## hexagonal lanthanum(III) oxide, N atom occupying an O lattice site next to a H interstitial, charge -1, spin 1/2, on the O site with 6 La at a mean 2.73 Å, about C3v symmetry, nucleus: N with 1 H at 1.05 Å and 6 La at 2.67 to 2.83 Å, part of the defect, 1.05 Å from the atom with the most spin
r²SCAN on HSE06 geometries results
remark: this charge is never the stable one
quadrupolar coupling constant C_Q for nitrogen-14: 3.01 MHz
net spin within the atom's Voronoi cell: 0.052 electrons

## gallium mononitride, Fe atom occupying a Ga lattice site next to interstitial N, charge +1, spin 5/2, about C1 symmetry, nucleus: N with 1 N at 1.25 Å, 1 Fe at 1.90 Å and 1 Ga at 1.91 Å, part of the defect, 1.9 Å from the atom with the most spin
r²SCAN on HSE06 geometries results
remark: a state with opposed spins is lower; not HSE06's ground state; the sign means little, as η is near 1
quadrupolar coupling constant C_Q for nitrogen-14: 1.03 MHz

## sinoite (disilicon dinitride oxide), N on the O site next to N on the O site, charge +1, spin 1/2, about Cs symmetry, nucleus: N with 3 Si at 1.71 to 1.74 Å, 3.66 Å from the atom with the most spin, mean of 2 alike
r²SCAN on HSE06 geometries results
quadrupolar coupling constant C_Q for nitrogen-14: -2.06 MHz
net spin within the atom's Voronoi cell: 0.013 electrons

## cubic boron nitride [F-43m, no. 216], Mg atom occupying a B lattice site next to a Mg atom occupying a B lattice site, charge -1, spin 1/2, about C2v symmetry, nucleus: N with 2 B at 1.46 Å and 2 Mg at 1.86 Å, with the most spin
DD-PBE0 on HSE06 geometries results
remark: the sign means little, as η is near 1
quadrupolar coupling constant C_Q for nitrogen-14: -3.55 MHz

## α-Al2O3 [R-3c], Mg on Al's site next to N on O's site, charge +1, spin 1/2, about C1 symmetry, nucleus: N with 1 O at 1.42 Å, 2 Al at 1.93 to 2.06 Å and 1 Mg at 2.15 Å, part of the defect and with the most spin
r²SCAN on HSE06 geometries results
quadrupolar coupling constant C_Q for nitrogen-14: -7.55 MHz
net spin within the atom's Voronoi cell: 0.718 electrons

## aluminium nitride, Ge atom occupying an Al lattice site next to a Sc atom occupying an Al lattice site, charge 0, spin 1/2, about C1 symmetry, nucleus: N with 3 Al at 1.88 to 1.92 Å and 1 Ge at 1.93 Å, 1.93 Å from the atom with the most spin
r²SCAN on HSE06 geometries results
remark: this charge is never the stable one
quadrupolar coupling constant C_Q for nitrogen-14: 1.70 MHz
net spin within the atom's Voronoi cell: 0.110 electrons

## argutite (germanium oxide), N atom occupying an O lattice site next to a Si atom occupying a Ge lattice site, charge 0, spin 1/2, about C2v symmetry, nucleus: N with 1 Si at 1.89 Å and 2 Ge at 1.93 Å, part of the defect and with the most spin
r²SCAN on HSE06 geometries results
quadrupolar coupling constant C_Q for nitrogen-14: 3.73 MHz
net spin within the atom's Voronoi cell: 0.874 electrons